Simulation summary

* tetragonal Na9O7P (space group I4/m): DFT (r2SCAN) calculated direct gap Eg^dir 2.17 eV
* monoclinic LaS3Sb (space group P2_1/c): r²SCAN+rVV10 calculated direct gap Eg^dir 1.98 eV